DFT results

Task: estimate the rev-vdW-DF2 result for the reaction SiH3N(CH3)2* → N(CH3)2* + SiH3* on Si-terminated NiSi2(111) precovered with 15.6 Si per nm² (1.15 nm² cell) (remark: the surface itself rearranges; the layer rearranges into a lower form than its reference).
Answer: TS N···Si distance (bond cleavage) 2.04 Å, rigid-slab imaginary frequency at the first-order saddle point, given as a positive number 257 1/cm, Bader charge on the adsorbate in the transition state (net) -0.33 e and zero-point vibrational energy correction to the forward reaction barrier -0.04 eV